Simulation summary

1. clean Si(001)-(2×1) under +1.5% biaxial strain, neutral In atom on Si's site, lateral cell area of 2.44 nm²: rev-vdW-DF2//r2SCAN+rVV10 (remark: r2SCAN+rVV10 missed its lab check; a bare dimer is flat rather than buckled in some state; includes a rearrangement of the surface; may include the trapping of the dopant's carrier; on this stretched face a flat dimer may be lower) segregation energy from the ninth atomic layer to the second atomic layer (negative if favourable) -0.89 eV, segregation energy from the ninth atomic layer to the third atomic layer (under a dimer row) (negative if favourable) -0.86 eV, segregation energy from the ninth atomic layer to the fourth atomic layer (under a dimer row) (negative if favourable) -0.81 eV
2. clean Si(001)-(2×1) under −3.0% biaxial strain, neutral N atom on Si's site, lateral cell area of 2.22 nm²: HSE06-D3(BJ)//r2SCAN+rVV10 (remark: r2SCAN+rVV10 missed its lab check; includes a rearrangement of the surface; its electronic state is in doubt; the dopant has lost some of that site's bonds) segregation energy from the ninth atomic layer to the second atomic layer (negative if favourable) -0.86 eV